At the r2SCAN level, the tetragonal MnSn2 (100) surface (I4/mcm) (top layer Sn, then Mn) shows an atom-projected moment m of the Mn atoms closest to the surface of 3.85 μB.